DFT results

According to optPBE-vdW, CsHS (R3m, No. 160) has a calculated VBM–CBM gap of 3.09 eV.
At the r2SCAN+SOC level, ordered PtGeTe0.25S0.75 (R3, No. 146) shows a calculated VBM–CBM gap of 0.67 eV.
According to OFR2, PdPtF6 (R-3, No. 148) (uniaxially strained by -1% along [0001]) has a calculated VBM–CBM gap of 0.00 eV.
According to MN12-SX, Al2BAs3 (P3m1, No. 156) (pressurized to 3 GPa) has a calculated VBM–CBM gap of 1.34 eV.
At the LDA (VWN) level, Ga3P2As (P3m1, No. 156) shows a calculated VBM–CBM gap of 1.05 eV.
According to optB86b-vdW, Mo4ZnC2P (P-6m2, No. 187) has a calculated VBM–CBM gap of 0.00 eV.
At the r2SCAN-L level, Cs2KAt3 (P-3m1, No. 164) shows a calculated VBM–CBM gap of 3.40 eV.
At the HSE06 level, Sr2CaPbTe4 (P2/m, No. 10) (uniaxially strained by +0.5% along [001]) shows a calculated VBM–CBM gap of 2.77 eV.
At the r2SCAN level, In4N2PAs (Pm) (+4.5% shear strain between [010] and [001]) shows a calculated VBM–CBM gap of 0.00 eV.
At the HSE06 level, CsNaS (P42/mmc, No. 131) shows a calculated VBM–CBM gap of 2.01 eV.
According to LDA, K2YScTe4 (P2/m) has a calculated VBM–CBM gap of 0.74 eV.
According to MS2, BaSr2Ga (P4mm, No. 99) has a calculated VBM–CBM gap of 0.00 eV.